SeO<sub>3</sub>Cl<sub>2</sub> in Cm by r2SCAN+D4 -> net spin moment 0.00 μB per atom
MgV<sub>2</sub>B<sub>6</sub> in R-3m by r²SCAN -> net spin moment 0.00 μB per atom